Crystal  Space group  Theory  ΔHf [eV/atom]
CaNi5  No. 191  DFT (r2SCAN)  -0.08
Bi3TeBr  R3m  rev-vdW-DF2  -0.27
Hf2SnN MAX phase  No. 194  DFT (PBE)  -0.98
filled skutterudite BaFe4Sb12  -  DFT (r2SCAN)  -0.12
PdAgH  No. 160  DFT (r2SCAN)  -0.08
InRhS2  No. 160  DFT (PBE)  -0.38
NaCdP  P4/nmm  r2SCAN+rVV10  -0.40
LiScIn2Br6  No. 225  r2SCAN+rVV10  -1.39